| Formula | Symmetry | Functional | Enthalpy of formation [eV atom⁻¹] |
|---|---|---|---|
| CsTlIn$_{2}$Cl$_{4}$ | P2/m | PBEsol | -1.10 |